Simulation summary

crystal & symmetry & functional & calculated VBM–CBM gap [eV] \\
\hline
TiTa3Zr2N6 & R32 & r²SCAN & 0.00 \\
Ca2 Cd1 Se3 & Immm & PBEsol & 0.35 \\